Simulation summary

Calculations on Ba₂PdS (Imma, No. 74) with PET-OMat-S (machine-learned potential) yield a vt (polycrystal) of 1.880 km/s and an elastic Debye temperature θD of 191.3 K.

With GGA-PBEsol, we obtain for AgAuSnO2 (C2/c) a vt (polycrystal) of 1.387 km/s and an elastic Debye temperature θD of 184.0 K.

Calculations on Cd₃AlGa₂Bi₃Te₃ (Cc, No. 9) with PET-MAD-S 1.6 (machine-learned potential) yield a vt (polycrystal) of 1.745 km/s and an elastic Debye temperature θD of 179.5 K.

Calculations on AgHg₂InSe₂S₂ (Cm, No. 8) with PET-OMat-S (machine-learned potential) yield a vt (polycrystal) of 1.553 km/s and an elastic Debye temperature θD of 171.4 K.